r²SCAN+rVV10 predicts that Cs2Rb3AgCl6 (space group C2/m) has an effective mass of electrons of 0.48 mₑ.
r²SCAN+rVV10 predicts that the silver lead uranium sulfide Ag2Pb2US6 (space group C2/m, #12) has an effective mass of electrons of 44.00 mₑ.
DFT (r2SCAN) gives Na2PtCl2F4 (space group C2/m, #12) an effective mass of electrons of 7.60 mₑ.
r²SCAN+rVV10 predicts that SnNS (space group P21/c, #14) has an effective mass of electrons of 0.29 mₑ.
r²SCAN+U predicts that the nickel manganese tin oxide Ni2MnSnO6 (space group R3, #146) has an effective mass of electrons of 2.10 mₑ.
DFT (r2SCAN) predicts that Li2NiP2S6 (space group P312, #149) has an effective mass of electrons of 17.00 mₑ.
DFT (r2SCAN) predicts that the calcium copper chromium selenide CaCuCrSe3 (space group P21/m, #11) has an effective mass of electrons of 1.40 mₑ.
r²SCAN+rVV10 predicts that Sr(NH3)2I2 (space group C2/m, #12) has an effective mass of electrons of 0.39 mₑ.
r²SCAN+rVV10 gives the lithium plutonium bromide Li2PuBr6 (space group P-31m, #162) an effective mass of electrons of 20.00 mₑ.
r²SCAN+U predicts that pyrochlore Lu2Mn2O7 has an effective mass of electrons of 1.00 mₑ.
r²SCAN+rVV10 predicts that SnS (space group Cmc21) has an effective mass of electrons of 0.27 mₑ. Experimentally, SnS (Pnma) has an electron mass of 0.45 m_e (density-of-states, approximate).
r²SCAN+rVV10 predicts that AuGa5Te8 (space group C2) has an effective mass of electrons of 0.18 mₑ.
r²SCAN+rVV10 predicts that C6H7BrO4 (space group P-1, #2) has an effective mass of electrons of 6.30 mₑ.
r²SCAN+rVV10 predicts that C17H17NO5 (space group P-1, #2) has an effective mass of electrons of 5.90 mₑ.
HSE06 + spin-orbit coupling gives Cu2HgGeSe3S (space group Cm, #8) an effective mass of electrons of 0.10 mₑ.
DFT (r2SCAN) gives CmSF (space group P4/nmm, #129) an effective mass of electrons of 0.49 mₑ.
r²SCAN+rVV10 predicts that the cesium cerium cadmium selenide CsCeCdSe3 (space group Cmcm, #63) has an effective mass of electrons of 23.00 mₑ.
DFT (r2SCAN) gives Li2MgGeSe4 (space group Pmn21, #31) an effective mass of electrons of 0.64 mₑ.
r²SCAN+rVV10 gives C3H2CuN7 (space group P21/c, #14) an effective mass of electrons of 6.50 mₑ.
DFT (r2SCAN) gives the radium zinc fluoride Ra2ZnF6 (space group I4/mmm, #139) an effective mass of electrons of 0.50 mₑ.
r²SCAN+rVV10 predicts that Ag3Cl4F (space group Cc, #9) has an effective mass of electrons of 8.30 mₑ.
r²SCAN+rVV10 predicts that Cs3NbTeS3 (space group R3m, #160) has an effective mass of electrons of 1.40 mₑ.
DFT (r2SCAN) gives the yttrium gold tin sulfide YAuSnS3 (space group Pnma, #62) an effective mass of electrons of 0.48 mₑ.
r²SCAN+rVV10 predicts that Na2CeBiSe4 (space group P2/m) has an effective mass of electrons of 0.37 mₑ.